First-principles data

a-HfO2 slab with 6.7 surface OH per nm², reaction O-H* + MoCl5 → O-MoCl4* + HCl at a full inhibitor layer of acetylacetone (enol) (bound by Hacac + OH* → C5H7O2* + H2O; 3.3 per nm²), 1.19 nm² periodic slab, gas held at 10 Pa / transition-state theory on r2SCAN+rVV10 (remark: not checked against measurements; from a constrained structure, not a true saddle; one patch of a glass that a learned potential made; with estimated vibrations) / log10 of the reaction probability per surface collision at 400 °C: -6.5